According to r²SCAN+rVV10, a cluster of 2 Ru atoms on Si(111) with each top Si atom bonded to one CH3 (lowest-energy isomer identified, without surface reaction) (remark: this method missed its lab check; may include a change of the surface itself; a much lower form may have been missed; rests on an intact structure that is metastable against reacting with the surface) has an energy per atom relative to the bulk metal of 4.99 eV and a binding energy per atom against free atoms (positive if bound) of 1.68 eV.
According to HSE06, a carbon-on-silicon substitution complexed with a hydrogen interstitial (C_Si–H_i) in β-N4Si3 (charge 0, spin 1/2, about Cs symmetry, nucleus: C with 3 N at 1.44 to 1.47 Å, part of the defect and with the most spin) (remark: this charge is never the stable one) has an isotropic ¹³C hyperfine coupling a of 245 MHz, an axial ¹³C hyperfine coupling b (A∥ = a + 2b) of 70.8 MHz, a net spin on the atom (in its Voronoi cell) of 0.615 electrons, a net s spin on the atom (in its PAW sphere) of 0.045 electrons and a net p spin on the atom (in its PAW sphere) of 0.364 electrons.
According to ωB97M-V/SMD//B3LYP-D4, the aqueous oxidation of the Ge-H bond of GeF3-H by HO2⁻ (3 further explicit waters, etchant at 1 mol/L, multistep oxidation) (remark: this method missed its lab check) has an electronic energy of the fourth transition state relative to the separated reactants (2 H transfers) of -79.1 kJ/mol, an electronic energy of the fourth intermediate relative to the separated reactants (adduct) of -83.7 kJ/mol and an electronic energy of the product complex relative to the separated reactants of -531.6 kJ/mol.
At the HSE06 on r²SCAN+rVV10 geometries level, layered hexagonal phase of GaN with a lanthanum cation fraction of 33.3%, constrained to stay flat (in-plane lattice fixed to that of wurtzite (0001) at 0% biaxial strain, one Ga32La16N48 special quasirandom structure) (remark: this method missed its lab check) shows a computed band gap (counting any defect levels) of 1.8 eV.